Computed values

crystal & symmetry & functional & result \\
\hline
ordered PtTa$_{0.75}$Nb$_{0.25}$ & No. 139 & DFT-r2SCAN & N(E) within ~0.2 eV of E$_{F}$ 0.522 states/eV per atom \\
Hf$_{5}$Pd & No. 123 & DFT-r2SCAN & mean atomic volume 21 Å3/atom \\